{"formula": "Ga8P7N", "sg": "Fm-3m, cubic", "xc": "PBE", "remark": "doubtful: the cell and its end members may not have kept one structure", "energy relative to the composition-weighted average of GaN and GaP in their Fm-3m forms [meV per atom]": 85.85}
{"formula": "Ga8PN7", "sg": "Fm-3m, cubic", "xc": "LDA", "remark": "doubtful: it includes the strain energy of another functional's geometry", "energy relative to the composition-weighted average of GaN and GaP in their Fm-3m forms [meV per atom]": 193.2}
{"formula": "Ga8P5N3", "sg": "I4/mmm", "xc": "LDA", "remark": "doubtful: it includes the strain energy of another functional's geometry", "energy relative to the composition-weighted average of GaN and GaP in their Fm-3m forms [meV per atom]": 299.5}